DFT results

SrSiTeO6 in P312; an optimally tuned hybrid (PBE-based); tuned fraction of short-range exact exchange: 28.9 %; ⟨r²⟩ − ⟨r⟩² of the Wannier function used for tuning: 0.91 Å²
BaCaZr2O6 in Imm2; an optimally tuned hybrid (PBE-based); tuned fraction of short-range exact exchange: 24.6 %; ⟨r²⟩ − ⟨r⟩² of the Wannier function used for tuning: 1.70 Å²
Cd3Zr2O7 in Cmc21; an optimally tuned hybrid (PBE-based); tuned fraction of short-range exact exchange: 22.9 %; ⟨r²⟩ − ⟨r⟩² of the Wannier function used for tuning: 1.69 Å²
beta-Ga2O3 in C2/m; an optimally tuned hybrid (PBE-based); tuned fraction of short-range exact exchange: 27.6 %; ⟨r²⟩ − ⟨r⟩² of the Wannier function used for tuning: 1.04 Å²
In4AsP3 in Amm2; an optimally tuned hybrid (PBE-based); tuned fraction of short-range exact exchange: 22.3 %; ⟨r²⟩ − ⟨r⟩² of the Wannier function used for tuning: 3.56 Å²
BaCuSiTe3 in Pc; an optimally tuned hybrid (PBE-based); tuned fraction of short-range exact exchange: 33.0 %; ⟨r²⟩ − ⟨r⟩² of the Wannier function used for tuning: 3.49 Å²
Cd2Si2AsP3 in C2; an optimally tuned hybrid (PBE-based); tuned fraction of short-range exact exchange: 22.5 %; ⟨r²⟩ − ⟨r⟩² of the Wannier function used for tuning: 3.23 Å²
SrSnTeO6 in P312; an optimally tuned hybrid (PBE-based); tuned fraction of short-range exact exchange: 27.4 %; ⟨r²⟩ − ⟨r⟩² of the Wannier function used for tuning: 3.01 Å²